Computed values

crystal, space group, system, theory, remark, result
Ag2CuF4, Cmmm, "(111) surface, ending in half a plane of Ag over F, from the bulk band edges", HSE06, -, ionization potential 7.36 eV
sulvanite-type copper tantalum sulfide, P-43m, "P_S defect, in the growth that favours it most", r2SCAN with HSE06 band edges, further charges may be stable, "defect formation energy ΔHD,q (q = +1, EF = EV) 1.41 eV; defect formation energy ΔHD,q (q = -1, EF = EV) 2.38 eV"
(001)-oriented BaSr(O2)2 surface, C2/m, "terminated by O over Ba and, on the other side, terminated by SrO2 over O", r²SCAN, -, average surface energy 0.50 J/m2; occupied surface-state energy relative to the VBM 0.55 eV; half the trace of the mean surface stress tensor (tensile positive) 1.8 N/m
Re6Se7I4, R3c, "V_I defect, site 6a at 0 0 0.14", r2SCAN+rVV10 with HSE06 band edges, further charges may be stable, ε(0/-) − Ev 1.07 eV; Ec − ε(0/-) 1.42 eV
SrBe3O4, P-62c, "Li_Be defect, site 4f at 1/3 2/3 0.57, in the growth that favours it most", r2SCAN with HSE06 band edges, further charges may be stable, formation energy for EF in the middle of the band gap 0.28 eV
2H-aluminum nitride, -, O_N-C_N pair, r²SCAN, -, ε(2+/+) − Ev -0.25 eV; ε(+/0) − Ev 0.68 eV; ε(0/2-) − Ev 5.03 eV
(101)-oriented MnAu4 surface, I4/m, "terminated by Au over Au, Au and Au and, on the other side, terminated by Mn over Au", r²SCAN, -, average surface energy 1.21 J/m2; half the trace of the mean surface stress tensor (tensile positive) 1.0 N/m
(001)-oriented NiAu2F8 surface, P2_1/c, "terminated by F over F and Au, from the bulk band edges", HSE06, -, ionization potential 11.12 eV
NaCl-type terbium phosphide, -, -, r²SCAN, -, Tb–P nearest-neighbor distance 2.85 Å
BaZnAsF, P4/nmm, La_Ba defect, r2SCAN with HSE06 band edges, -, ε(+/0) − Ev 0.99 eV; Ec − ε(+/0) 0.01 eV
BiGaTe, Cm, "F_Te defect, site 2a at 0.25 0 0.68", r2SCAN+rVV10 with HSE06 band edges, -, zero-phonon line for hole capture in charge state 0 0.86 eV; Franck-Condon shift dFC for capture of a hole by a center of charge 0 0.59 eV
wurtzite indium phosphide, P6_3mc, In_i defect, r2SCAN+rVV10 with HSE06 band edges, -, no. of unpaired e⁻ (charge +2) 1; no. of unpaired e⁻ (charge +1) 0.00